Crystal, Case, Theory, Remark, Length of the shortest palladium–palladium bond [Å], Pd-Pd bond length (max) [Å], r(Pd_surf–O_ads) [Å]
clean Pd(111) surface, "surface Pd atom (bonded to 9 Pd, and to O of the adsorbate; level with the adsorbate-free surface's top heavy atom) beside intact adsorbed Mo(CO)6, adsorbate coverage of 0.95 per nm²", r2SCAN+rVV10, "at best metastable, as a reacted form is lower", 2.67, 2.87, 2.34